Computed values

KBaSF (#129) / PET-MAD-S 1.6 (machine-learned potential) / shear modulus (Hill average) 16.51 GPa / Young's modulus (Hill average) 42.75 GPa / elastic constant C11 66.82 GPa / elastic constant C12 11.81 GPa / elastic constant C13 24.73 GPa / elastic constant C33 56.00 GPa
Ir4Se3SF4 (#160) / PET-MAD-S 1.6+D3(BJ) (machine-learned potential) / shear modulus (Hill average) 26.89 GPa / Young's modulus (Hill average) 68.78 GPa / elastic constant C11 145.9 GPa / elastic constant C12 58.26 GPa / elastic constant C13 21.72 GPa / elastic constant C33 50.80 GPa
ordered In0.25Ga0.75Y (#123) / PET-OMat-S (machine-learned potential) / shear modulus (Hill average) 21.97 GPa / Young's modulus (Hill average) 59.01 GPa / elastic constant C11 114.6 GPa / elastic constant C12 14.37 GPa / elastic constant C13 59.02 GPa / elastic constant C33 68.87 GPa
ordered Cd0.8Hg0.2S (#119) / PET-OMat-S (machine-learned potential) / shear modulus (Hill average) 17.82 GPa / Young's modulus (Hill average) 48.03 GPa / elastic constant C11 82.28 GPa / elastic constant C12 29.90 GPa / elastic constant C13 45.76 GPa / elastic constant C33 65.70 GPa
Ga3AlBN5 (R3m) / PET-MAD-S 1.6 (machine-learned potential) / shear modulus (Hill average) 71.04 GPa / Young's modulus (Hill average) 191.5 GPa / elastic constant C11 282.9 GPa / elastic constant C12 222.4 GPa / elastic constant C13 96.28 GPa / elastic constant C33 502.6 GPa
RbPdH3 (#194) / MACE-MPA-0 (machine-learned potential) / shear modulus (Hill average) 13.09 GPa / Young's modulus (Hill average) 33.85 GPa / elastic constant C11 36.07 GPa / elastic constant C12 14.20 GPa / elastic constant C13 5.46 GPa / elastic constant C33 161.1 GPa
CsAlTe2 (#140) / PET-MAD-S 1.6 (machine-learned potential) / shear modulus (Hill average) 10.99 GPa / Young's modulus (Hill average) 27.61 GPa / elastic constant C11 29.79 GPa / elastic constant C12 12.30 GPa / elastic constant C13 7.31 GPa / elastic constant C33 61.43 GPa
Y2PdNiAl4 (#38) / PET-OMat-S (machine-learned potential) / shear modulus (Hill average) 46.54 GPa / Young's modulus (Hill average) 118.9 GPa / Poisson's ratio (Hill average) 0.277 / longitudinal speed of sound in a polycrystal 5.469 km/s / transverse speed of sound in a polycrystal 3.038 km/s / elastic Debye temperature 380.5 K
Mn2CoGa (#99) / MACE-MPA-0 (machine-learned potential) / shear modulus (Hill average) 75.82 GPa / Young's modulus (Hill average) 183.7 GPa / elastic constant C11 155.9 GPa / elastic constant C12 66.94 GPa / elastic constant C13 88.05 GPa / elastic constant C33 158.6 GPa
TiTa2Mo3 (#35) / EAM (force field) / shear modulus (Hill average) 80.76 GPa / Young's modulus (Hill average) 213.5 GPa / Poisson's ratio (Hill average) 0.322 / longitudinal speed of sound in a polycrystal 5.154 km/s / transverse speed of sound in a polycrystal 2.641 km/s / elastic Debye temperature 344.7 K
V2Au (C2/m) / PET-OMat-S (machine-learned potential) / shear modulus (Hill average) 54.48 GPa / Young's modulus (Hill average) 146.4 GPa / Poisson's ratio (Hill average) 0.344 / longitudinal speed of sound in a polycrystal 4.536 km/s / transverse speed of sound in a polycrystal 2.214 km/s / elastic Debye temperature 301.1 K
Pb2CdSnSe4 (#10) / DFT (LDA) / shear modulus (Hill average) 28.73 GPa / Young's modulus (Hill average) 74.68 GPa / Poisson's ratio (Hill average) 0.300 / longitudinal speed of sound in a polycrystal 3.574 km/s / transverse speed of sound in a polycrystal 1.912 km/s / elastic Debye temperature 216.3 K